First-principles data

H/Si(001)-(2×1), band of the wag of SiH2 bonded to two Si (2 modes per cell) at the reacting site before the step H* + H* → H2(g) (with both atoms from the first of two neighbouring top atoms that aren't dimerised (SiH-H and SiH-H); each site atom also has an outer H), 2.4 nm² cell | PBEsol (remark: not checked against measurements) | infrared intensity I_⊥ (per cell, field perpendicular to the surface plane) 0.0 km/mol
amorphous SiO2 with a surface OH density of 4.1 nm⁻², band of the rock of CH3 bonded to N (mixed with the bend of OH bonded to Si; umbrella of CH3 bonded to Si; the higher in wavenumber of 2 such; 2 modes per cell) at the reacting site after the step O-H* + SiMe3(NMe2) → O-SiMe2(NMe2)* + CH4, 1.5 nm² cell | PBEsol (remark: not checked against measurements; one small patch, and a learned potential made the glass; the product may have lower forms; rough, from few k-points) | IR band intensity per simulation cell (sum over both field directions parallel to the surface) 730 km/mol
bare m-HfO2(-111), band of the symmetric C-H stretch of CH3 bonded to Si (3 modes per cell) at the reacting site after the step SiMe3(NMe2) → SiMe3* + NMe2*, 1.3 nm² cell | PBEsol (remark: not checked against measurements; the product may have lower forms; rough, from few k-points) | IR band intensity per simulation cell (sum over both field directions parallel to the surface) 9.0 km/mol
hydroxylated α-Al2O3(0001), with 15.3 bridging OH per nm², band of the Al-O stretch of OH bonded to two Al (mixed with the bend of OH bonded to two Al; 2 modes per cell) at the reacting site after the step O-H* + O-MoF5* → (O)2MoF4* + HF (earlier: MoF6 binds at O-H and loses F as HF), 1.4 nm² cell | rev-vdW-DF2 (remark: not checked against measurements; the product may have lower forms; less sure, as it couples to atoms that were held) | infrared intensity I_⊥ (per cell, field perpendicular to the surface plane) 13 km/mol
dimerized Ge(100)-(2×1) slab with one Ge–OH and one Ge–H bond per dimer (all Ge–OH on the same side of the row), band of the antisymmetric deformation of CH3 bonded to N (mixed with the antisymmetric deformation of CH3 bonded to C; scissor of CH2 bonded to C and N; 6 modes per cell) at the reacting site after the step O-H* + Hf(NEtMe)4 → O-Hf(NEtMe)3* + HNEtMe, 1.3 nm² cell | PBEsol (remark: not checked against measurements; the product may have lower forms) | infrared intensity I_⊥ (per cell, field perpendicular to the surface plane) 6.7 km/mol
(0001) face of beta-Si3N4 carrying 6.0 NH2 sites and 6.0 NH sites per nm², band of the antisymmetric N-H stretch of weakly hydrogen-bonded NH2 bonded to Si (4 modes per cell) at the reacting site before the step N-H* + Hf(MeCp)2Me(OMe) → N-Hf(MeCp)2(OMe)* + CH4, 1.5 nm² cell | PBEsol (remark: not checked against measurements; rough, from few k-points) | IR band intensity per simulation cell (sum over both field directions parallel to the surface) 140 km/mol
NH2/H-terminated AlN(10-10) (one NH2 on each surface Al, one H on each surface N), band of the Al-N stretch of NH2 bonded to Al (mixed with the motion of the slab's own bonds; one mode per cell) at the reacting site after the step N-H* + SiMe3(NMe2) → N-SiMe3* + HNMe2, 0.9 nm² cell | PBEsol (remark: not checked against measurements; the product may have lower forms; rough, from few k-points) | IR band intensity per simulation cell (sum over both field directions parallel to the surface) 19 km/mol
clean (0001) surface of ruthenium, band of the symmetric Ru-F stretch of F bonded to three Ru (one mode per cell) at the reacting site before the step F* + BF2* → BF3 (earlier: BF3 dissociates at its bond to F), 1.0 nm² cell | rev-vdW-DF2 (remark: not checked against measurements) | infrared intensity I_⊥ (per cell, field perpendicular to the surface plane) 5.1 km/mol